When the (100) surface of Bi2Ga2Al2O9 in Pbam (ending in Bi over Ga) is calculated with r2SCAN meta-GGA, the position of filled surface states above the valence band edge is 0.80 eV and the isotropic surface stress f (tensile positive) is -0.4 N/m.
We ran HSE06 hybrid DFT on the (101) surface of Ca1 F8 Sr1 Zn2 in No. 82 (F-terminated, with Zn, F, F and SrF beneath, from the bulk band edges) and found that its ionization potential (IP) is 9.90 eV.
When O vacancy in K2Si2O5 in Cc (site 4a at 0.4 0.08 0.22) is calculated with r2SCAN with HSE06 band edges (remark: further charges may be stable), the ε(0/2+) − Ev is 2.98 eV and the Ec − ε(0/2+) is 3.19 eV.
We ran r2SCAN meta-GGA on the (001) surface of ZrNbO4 in C2/m (ending in O over NbO2) and found that its isotropic surface stress f (tensile positive) is 2.8 N/m.
When LiAg2UCl8 in P2/m is calculated with r2SCAN+rVV10, the closest Li–Cl contact distance is 2.36 Å, the closest U–Cl contact distance is 2.53 Å and the closest Ag–Cl contact distance is 2.57 Å.
We ran HSE06 hybrid DFT on Al2 Se5 in No. 12 and found that its calculated band gap of the monolayer is 2.33 eV.
When the magnesium-lithium pair (Mg_Si–Liᵢ) in quartz (SiO₂) in No. 154 is calculated with HSE06 hybrid DFT, the net spin moment at charge 0 is 1 μB and the net spin moment at charge -1 is 0 μB.
We ran HSE06 hybrid DFT on a chlorine vacancy (V_Cl) in C₆H₅Cl₂NaO₄S in No. 14 and found that its ε(-/0) − Ev is 3.72 eV and its Ec − ε(-/0) is 1.07 eV.
When a silver antisite on the indium site (Ag_In) in Ag2 Al1 In1 Te4 in No. 82 (optimal growth conditions for forming the defect) is calculated with r2SCAN+rVV10 with HSE06 band edges (remark: further charges may be stable), the formation energy at the VBM for charge state -1 is 1.33 eV and the formation energy at the VBM for charge state -2 is 2.22 eV.
We ran r2SCAN with HSE06 band edges on nickel on the aluminum site (Ni_Al) in Ag1 Al1 S1 Se1 in No. 9 (remark: further charges may be stable) and found that its zero-phonon line for electron capture in charge state 0 is 1.52 eV, its relaxation energy for electron capture in charge state 0 is 0.23 eV, its average phonon energy ⟨ħω⟩ for electron trapping at a defect of charge 0 is 29 meV, its Huang–Rhys factor (lower bound) for electron capture in the 0 charge state is 8.0, its classical electron capture barrier ΔEb (initial charge 0) is 1.77 eV and its PL peak position for radiative electron capture by the 0 charge state is 1.29 eV.
We ran r2SCAN+rVV10 on the (013) surface of TaRuSe4 in Pmn21 (ending in Se over Se, TaSe2 (out of Ta2Se2), Se, RuSe, Ta, Se and Ru2Se) and found that its vacuum work function is 5.62 eV.
We ran r2SCAN meta-GGA on the (110) surface of Fe1 Ge3 Pr1 in No. 107 (terminated by a half layer of Ge, with PrFeGe beneath) and found that its vacuum work function is 4.12 eV.
We ran r2SCAN meta-GGA on a neutral fluorine vacancy (V_F) in F2 O1 Sb2 Sr2 Ti2 in No. 139 (F-rich chemical potentials) and found that its energy of formation with atoms fixed at their unrelaxed positions is 6.61 eV and its Δμ_tot is 0.2 μB.
We ran r2SCAN+rVV10 with HSE06 band edges on Fe on Mg's site in AgMg2InSe4 in I-42m and found that its emission bandwidth at 300 K for electron capture by a center of charge +1 is 0.25 eV.
When the (101) surface of Ca11Si4O18S in I4/mmm (ending in CaS over Ca, from the bulk band edges) is calculated with r2SCAN meta-GGA, the ionization potential (IP) is 4.74 eV.
We ran r2SCAN meta-GGA on Al as a dilute alloying solute in Se2 Ti9 in No. 55 (remark: it replaces Ti) and found that its E_sol at the solubility limit is 0.48 eV and its relaxation volume ΔV_rel is -3.3 Å³ per solute atom.